DFT results

1. antifluorite dimagnesium stannide (space group Fm3̄m), at 3 GPa: GGA-PBEsol (remark: doubtful) average DOS within approximately ±0.2 eV of the Fermi level 0.071 states/eV per atom
2. Al3P2As (space group I-4m2): GGA-PBEsol min. optical phonon freq. at Γ (imag. as negative) 101.5 cm⁻¹, mean electronic dielectric constant ε∞ 8.716, directionally averaged lattice thermal conductivity κL at room temperature 42.15 W m-1 K-1, 300 K lattice thermal conductivity (LTC) transverse to the c axis 47.80 W m-1 K-1, κl,avg (300 K, no isotope scattering) 42.15 W m-1 K-1, long-wavelength index of refraction (isotropic average) 2.952